Computed values

We ran PBEsol on the (20$\bar{2}$1) surface of hexagonal Nb$_2$ZrN$_2$ (P6$_3$/mmc, #194) and found that its vacuum work function is 3.66 eV.

When the (010) surface of orthorhombic BiHgNa (Pnma, #62) is calculated with r2SCAN+rVV10, the vacuum work function is 3.49 eV.

When the (203) surface of Co2Be (Pnma) is calculated with r2SCAN, the vacuum work function is 4.32 eV.

When the (112) surface of monoclinic MoV$_8$Ge (P2/m, #10) is calculated with r2SCAN, the vacuum work function is 4.58 eV.

Measurements on Ge (Fd-3m) find a work function of 4.62 eV (approximate, photoelectric threshold). We ran r2SCAN on the (312) surface of tetragonal Ge (I4$_1$/a, #88) and found that its vacuum work function is 4.70 eV.

We ran r2SCAN on the (11-21) surface of ZrMn2Be3 (P6/mmm) and found that its vacuum work function is 4.39 eV.

We ran r2SCAN on the (210) surface of CsCl-type ReTi and found that its vacuum work function is 4.09 eV.

When the (0001) surface of hexagonal MnTi$_5$Sb$_3$ (P6$_3$/mcm, #193) is calculated with r2SCAN, the vacuum work function is 3.42 eV.

When the (011) surface of Cr2GeN (Cmcm) is calculated with r2SCAN, the vacuum work function is 4.09 eV.

When the (116) surface of tetragonal In$_3$Pd$_2$Co$_4$Sc$_3$ (I4/mmm, #139) is calculated with r2SCAN, the vacuum work function is 4.17 eV.

We ran r2SCAN+rVV10 on the (11$\bar{2}$0) surface of rhombohedral Na$_6$Cd$_2$O$_8$ (R3m, #160) and found that its vacuum work function is 3.42 eV.

We ran r2SCAN on the (111) surface of C15 Ni$_2$Ca (Fd$\bar{3}$m, #227) and found that its vacuum work function is 2.70 eV.